Calculated properties

| formula | system | functional | remark | result |
|---|---|---|---|---|
| perovskite SrZrO3 with 2 Y for Zr and 1 O vacancy in 8 formula units | lowest arrangement found, stress-free, space group Pm, pseudocubic axes a ≤ b ≤ c | PBEsol on r2SCAN+rVV10 geometries | not checked against measurements | mean Born effective charge of Sr along a 2.50 e; mean Born effective charge of Sr along b 2.44 e; mean Born effective charge of Sr along c 2.46 e; mean Born effective charge of Zr along a 5.89 e; mean Born effective charge of Zr along b 5.70 e; mean Born effective charge of Zr along c 5.62 e |
| perovskite SrTiO3 with 6 Sr replaced by Ba and 6 Ti by Hf in a supercell of 8 formula units | one quasirandom supercell, relaxed to zero stress, Cm, pseudocubic axes chosen so that a ≤ b ≤ c | PBEsol on r2SCAN+rVV10 geometries | not checked against measurements | mean Born effective charge of Sr along a 2.63 e; mean Born effective charge of Sr along b 2.63 e; mean Born effective charge of Sr along c 2.57 e; mean Born effective charge of Ba along a 2.74 e; mean Born effective charge of Ba along b 2.74 e; mean Born effective charge of Ba along c 2.77 e |
| perovskite SrZrO3 with 1 substitutional Al_Zr and 1 interstitial H in 8 formula units | lowest-energy configuration found, zero stress, space group P1, pseudocubic axes with a ≤ b ≤ c | PBEsol on r2SCAN+rVV10 geometries | not checked against measurements | mean Born effective charge of Sr along a 2.48 e; mean Born effective charge of Sr along b 2.54 e; mean Born effective charge of Sr along c 2.55 e; mean Born effective charge of Zr along a 5.89 e; mean Born effective charge of Zr along b 5.45 e; mean Born effective charge of Zr along c 5.84 e |